- V3W2Al [P4/mmm]: PBEsol basal-plane resistivity scaling figure of merit (ρ0λ) 13.52 10⁻¹⁶ Ω m², product of resistivity and electron mean free path along the c direction 18.15 10⁻¹⁶ Ω m², Voigt-Reuss-Hill Poisson ratio ν_VRH 0.318, isotropic aggregate VP 5.534 km/s, transverse sound velocity vt of the polycrystalline aggregate 2.857 km/s, elastic-constant Debye temperature TD 393.5 K
- Pt₂RhTa [P4/mmm]: PBEsol (remark: doubtful) basal-plane resistivity scaling figure of merit (ρ0λ) 39.19 10⁻¹⁶ Ω m²
- TiTa2CN2 [P-3m1]: PBEsol basal-plane resistivity scaling figure of merit (ρ0λ) 6.034 10⁻¹⁶ Ω m², product of resistivity and electron mean free path along the c direction 6.117 10⁻¹⁶ Ω m², Voigt-Reuss-Hill Poisson ratio ν_VRH 0.250, isotropic aggregate VP 6.949 km/s, transverse sound velocity vt of the polycrystalline aggregate 4.011 km/s, elastic-constant Debye temperature TD 609.8 K
- fcc Ag, -1.5% biaxial strain in the (111) plane: SCAN+rVV10 basal-plane resistivity scaling figure of merit (ρ0λ) 8.385 10⁻¹⁶ Ω m², product of resistivity and electron mean free path along the c direction 8.589 10⁻¹⁶ Ω m²